Calculated properties

[r²SCAN+rVV10] 3-atom Al nanocluster on a single-layer 1T-SnS2 nanosheet, most stable cluster geometry obtained, surface reaction not included (remark: this method missed its lab check; the intact adatom is only metastable; rests on an intact structure that is metastable against reacting with the surface): E_b = [n E_adatom/slab − E_cluster/slab − (n − 1) E_slab]/n = 0.34 eV, detachment energy of one atom to an isolated adatom = 0.87 eV
[r²SCAN+rVV10] Mn_4 cluster on the clean GaAs(110) surface, most stable cluster geometry obtained, surface reaction not included (remark: this method missed its lab check; may include a change of the surface itself; an atom lies within the surface; rests on an intact structure that is metastable against reacting with the surface; its magnetic state differs between methods): E_b = [n E_adatom/slab − E_cluster/slab − (n − 1) E_slab]/n = 0.20 eV, per-atom atomization energy of the supported cluster, to free atoms and the bare surface = 2.53 eV, E_2 + E_2 − E_N (adsorbed clusters, N the total number of atoms) = 0.43 eV
[PBEsol] In_6 cluster on the clean TiC(100) surface, most stable cluster geometry obtained, surface reaction not included (remark: the same calculation in r2SCAN+rVV10 missed its lab check; a larger cell may hold a lower, longer shape): E_b = [n E_adatom/slab − E_cluster/slab − (n − 1) E_slab]/n = 0.46 eV, detachment energy of one atom to an isolated adatom = 0.48 eV, per-atom atomization energy of the supported cluster, to free atoms and the bare surface = 2.74 eV, E_4 + E_2 − E_N (adsorbed clusters, N the total number of atoms) = 0.94 eV, E_3 + E_3 − E_N (adsorbed clusters, N the total number of atoms) = 1.23 eV
[HSE06+D3(BJ)//r²SCAN+rVV10] a 2-atom Re cluster on 4H-SiC(0001), with one H on each top Si atom, lowest form found, including any reaction with the surface (remark: the same calculation in r2SCAN+rVV10 missed its lab check; it reacts with the surface, and a lower structure may well be missing): E_b = [n E_adatom/slab − E_cluster/slab − (n − 1) E_slab]/n = 1.10 eV, per-atom atomization energy of the supported cluster, to free atoms and the bare surface = 4.02 eV
[r²SCAN+rVV10] a 6-atom Nb cluster on Pt(111), lowest form found, unreacted with the surface (remark: this method missed its lab check; the program warned about an electronic state): E_b = [n E_adatom/slab − E_cluster/slab − (n − 1) E_slab]/n = -0.48 eV, detachment energy of one atom to an isolated adatom = -0.59 eV, E_form per atom (vs. bulk metal) = 0.24 eV, per-atom atomization energy of the supported cluster, to free atoms and the bare surface = 6.52 eV, E_4 + E_2 − E_N (adsorbed clusters, N the total number of atoms) = -0.06 eV, E_3 + E_3 − E_N (adsorbed clusters, N the total number of atoms) = 0.01 eV
[PBEsol] 4-atom Nb nanocluster on a single-layer 1T-HfS2 nanosheet, most stable cluster geometry obtained, surface reaction not included (remark: the same calculation in r2SCAN+rVV10 missed its lab check; rests on an intact structure that is metastable against reacting with the surface): E_b = [n E_adatom/slab − E_cluster/slab − (n − 1) E_slab]/n = 0.20 eV, E_form per atom (vs. bulk metal) = 1.72 eV, E_2 + E_2 − E_N (adsorbed clusters, N the total number of atoms) = 1.05 eV
[HSE06+D3(BJ)//r²SCAN+rVV10] Co_6/m-HfO2(-111) with 2.3 terminal OH/nm² and 2.3 bridging OH/nm², most stable cluster geometry obtained, surface reaction not included (remark: the same calculation in r2SCAN+rVV10 missed its lab check; rests on an intact structure that is metastable against reacting with the surface; the program warned about an electronic state): E_b = [n E_adatom/slab − E_cluster/slab − (n − 1) E_slab]/n = 0.94 eV, per-atom atomization energy of the supported cluster, to free atoms and the bare surface = 2.25 eV, E_4 + E_2 − E_N (adsorbed clusters, N the total number of atoms) = 0.43 eV
[PBEsol] a 2-atom Sb cluster on β-Si3N4(10-10) with 4.5 NH2 and 4.5 NH per nm², lowest form found, unreacted with the surface (remark: the same calculation in r2SCAN+rVV10 missed its lab check; may include a change of the surface itself): E_b = [n E_adatom/slab − E_cluster/slab − (n − 1) E_slab]/n = 1.48 eV, detachment energy of one atom to an isolated adatom = 2.97 eV, per-atom atomization energy of the supported cluster, to free atoms and the bare surface = 2.04 eV
[PBEsol] In_4 cluster on the clean RuAl(110) surface, most stable cluster geometry obtained, surface reaction not included (remark: the same calculation in r2SCAN+rVV10 missed its lab check; a larger cell may hold a lower, longer shape): E_b = [n E_adatom/slab − E_cluster/slab − (n − 1) E_slab]/n = -0.06 eV, detachment energy of one atom to an isolated adatom = -0.29 eV, per-atom atomization energy of the supported cluster, to free atoms and the bare surface = 3.49 eV, E_2 + E_2 − E_N (adsorbed clusters, N the total number of atoms) = -0.30 eV
[HSE06+D3(BJ)//r²SCAN+rVV10] Al_4 on clean Ge(100)-p(2×2) with buckled dimers, most stable cluster geometry obtained, surface reaction not included (remark: the same calculation in r2SCAN+rVV10 missed its lab check; the intact adatom is only metastable): E_b = [n E_adatom/slab − E_cluster/slab − (n − 1) E_slab]/n = 0.52 eV
[rev-vdW-DF2] Ti_2 on clean Si(100)-p(2×2) with buckled dimers, most stable cluster geometry obtained, surface reaction not included (remark: the same calculation in r2SCAN+rVV10 missed its lab check; may include a change of the surface itself; an atom lies within the surface; the intact adatom is only metastable; rests on an intact structure that is metastable against reacting with the surface; the flat form isn't level): E_b = [n E_adatom/slab − E_cluster/slab − (n − 1) E_slab]/n = -0.50 eV, detachment energy of one atom to an isolated adatom = -1.00 eV
[RPBE] Mg_3 cluster on the clean NiAl(110) surface, most stable cluster geometry obtained, surface reaction not included (remark: the same calculation in r2SCAN+rVV10 missed its lab check): E_b = [n E_adatom/slab − E_cluster/slab − (n − 1) E_slab]/n = 0.05 eV, detachment energy of one atom to an isolated adatom = 0.12 eV, E_form per atom (vs. bulk metal) = -0.07 eV, per-atom atomization energy of the supported cluster, to free atoms and the bare surface = 1.40 eV
[RPBE] 4-atom Bi cluster on θ-TaN(0001) with a full layer of NH in the sites of the next N, most stable cluster geometry obtained, surface reaction not included (remark: the same calculation in r2SCAN+rVV10 missed its lab check; the intact adatom is only metastable; an idealized termination): E_b = [n E_adatom/slab − E_cluster/slab − (n − 1) E_slab]/n = 1.86 eV, detachment energy of one atom to an isolated adatom = 3.17 eV